First-principles data

## As2CdLi2Mg (P-4m2)
PBEsol+D3(BJ) results
direction-averaged hole mass mh (harmonic mean): 0.183 m0

## Se4Te2VW2 (P3m1), -3% biaxial strain in the (0001) plane
r²SCAN+D3(BJ) results
magnetic moment: 0.11 μ_B/atom

## Y4Co2InGa3 (Cm), -1.5% uniaxial strain along [010]
r2SCAN meta-GGA results
density of electronic states g(E) within roughly 0.2 eV on either side of the Fermi level: 0.734 states/eV per atom

## Ag3F7Zr (R3m)
BEEF-vdW results
reflectance at 589 nm: 9.902 %
index of refraction at 589 nm: 1.915
k at 589 nm: 0.070
index of refraction at 193 nm: 1.878
k at 193 nm: 0.402

## CuLiO4Sr2 (P4/mmm)
r2SCAN meta-GGA results
calculated band-gap energy: 0.49 eV

## CuIn3Lu4 (P4/mmm), +1.6% biaxial strain in the (001) plane
r2SCAN meta-GGA results
lattice constant a: 3.464 Å
c lattice constant: 15.72 Å
mass per unit volume: 9.756 g/cm³
average nearest-neighbor distance: 3.109 Å
shortest Cu–neighbor distance in the first coordination shell: 2.939 Å
maximum first-shell bond length around copper: 2.939 Å

## C2SeSnV4 (P-6m2)
PBEsol+DMFT results
maximum dynamically screened moment of a d shell in the paramagnetic state: 0.224 Bohr magnetons
max. instantaneous d moment: 1.829 Bohr magnetons
quasiparticle mass enhancement 1/Z: 1.288

## C2N2Te3 (Pnma)
DD-RSH-CAM results
calculated minimum direct band gap: 3.004 eV

## CuIrSe4Sn (Imma)
MACE-MPA-0 (machine-learned potential) results
lowest optical-branch frequency at the BZ center (negative for an imaginary mode): 48.08 cm^-1

## CePt2Al3 (P6/mmm)
DFT-LDA results
E_f: -0.95 eV/atom

## Hf2ZnAl (Amm2)
MACE-MPA-0 (machine-learned potential) results
Hill shear modulus: 63.01 GPa
VRH-averaged elastic modulus E: 159.4 GPa
total-energy difference E − E_Pmmm: -38.13 meV atom⁻¹
ν_VRH: 0.265
longitudinal acoustic velocity (polycrystalline average): 4.419 km/s
S-wave velocity of the polycrystalline material: 2.498 km/s

## Ge4SSn2Te5 (P3m1)
MACE-MPA-0 (machine-learned potential) results
E_f: -0.18 eV/atom

## Al4InPt5 (P4/mmm)
PET-OMAD-S (machine-learned potential) results
remark: without LO-TO splitting
highest phonon wavenumber at q = 0 (without LO–TO splitting): 364 cm^-1

## Ba2O5Sc2 (C2/m)
r2SCAN meta-GGA results
cell volume per atom: 16.6 A^3/atom

## C7Si9 (P3m1), at 4 GPa
MN15-L results
density of electronic states g(E) within roughly 0.4 eV on either side of the Fermi level: 0.166 states/eV per atom

## NdPd2Sn2 (I4/mmm)
HSE06 hybrid DFT results
remark: doubtful: the run may have ended in a false, metastable or unconverged electronic or spin state
magnetic moment: 0.75 μ_B/atom

## Mg2MoN3 (C2/c)
r2SCAN meta-GGA results
mass per unit volume: 4.395 g/cm³
average nearest-neighbor distance: 1.976 Å
lattice constant a: 9.536 Å
unit cell dimension b: 6.142 Å
c lattice constant: 5.440 Å
β (conventional cell): 117.7 °

## AsBiY2 (P4/mmm)
SevenNet-0 (machine-learned potential) results
remark: without LO-TO splitting
highest phonon wavenumber at q = 0 (without LO–TO splitting): 147 cm^-1

## N4Nb3O6Zr3 (Amm2)
HSE06 hybrid DFT results
calculated band-gap energy: 0.00 eV

## Ge2IrY (Cmcm), at 9 GPa
v2-sregTM results
density of electronic states g(E) within roughly 0.2 eV on either side of the Fermi level: 0.400 states/eV per atom

## SSbSc2 (R-3m)
HSE06 hybrid DFT results
remark: without LO-TO splitting
highest phonon wavenumber at q = 0 (without LO–TO splitting): 295 cm^-1

## MgO6Sn5 (P4mm)
rev-vdW-DF2 results
conduction-band effective mass: 0.40 m0

## Au2CdZn (P4/mmm), started as Cmmm
MS1 results
remark: doubtful
Fermi velocity averaged over the Fermi surface: 14.21 10⁵ m/s
total-energy difference E − E_P4/mmm: 62.27 meV atom⁻¹

## defect chalcopyrite mercury gallium selenide
r2SCAN meta-GGA results
conduction-band effective mass: 0.14 m0